Calculated properties

Calculations on rhombohedral AcGaF6 (R-3) with r²SCAN+rVV10 yield a computed minimum direct energy gap of 7.56 eV.